DFT results

With HSEsol, we obtain for AgSn2SbSe4 (C2/m) a formation energy per atom of -0.31 eV/atom.
Calculations on orthorhombic FeZnCu4Ge2S8 (Amm2, #38) with DFT (r2SCAN) yield a formation energy per atom of -0.52 eV/atom.
With DFT (r2SCAN), we obtain for gamma-BeCu a formation energy per atom of -0.11 eV/atom.
Calculations on tetragonal Li2KP2 (I4/mmm, #139) with DFT (r2SCAN) yield a formation energy per atom of -0.60 eV/atom.
With r2SCAN+rVV10, we obtain for orthorhombic GaBa3Sb3 (Pnma, #62) a formation energy per atom of -1.12 eV/atom.
With r2SCAN+rVV10, we obtain for rhombohedral SnTiO3 (R3m, #160) a formation energy per atom of -2.51 eV/atom.
Calculations on triclinic Mo7Rb3S14F3 (P-1, #2) with r2SCAN+rVV10 yield a formation energy per atom of -1.37 eV/atom.
With r2SCAN+rVV10, we obtain for cubic Bi4La3Li3 (I-43d, #220) a formation energy per atom of -0.89 eV/atom.